Simulation summary

PET-OMAD-S (machine-learned potential) run on AlIn2P2As (I-4m2) finished: heat of formation = -0.30 eV per atom
DFT (PBEsol) run on WRuSi (F-43m) finished: heat of formation = -0.17 eV per atom
DFT (PBE) run on Cu3 Ni3 Sn2 (P-6m2) finished: heat of formation = -0.02 eV per atom
DFT (PBEsol) run on IrAgNiAl3 (P4mm) finished: heat of formation = -0.56 eV per atom
DFT (LDA) run on Ag2 Cd1 S2 (P-3m1) (remark: doubtful: it includes the strain energy of another functional's geometry) finished: heat of formation = -0.22 eV per atom
PET-OMat-S (machine-learned potential) run on CsCl-type TiOs finished: heat of formation = -0.72 eV per atom
DFT (PBEsol) run on Li4SeS (R-3m), 2 + 2 superlattice finished: heat of formation = -1.30 eV per atom
PET-OMat-S (machine-learned potential) run on VZrTi2N4 (P4/mmm) finished: heat of formation = -1.55 eV per atom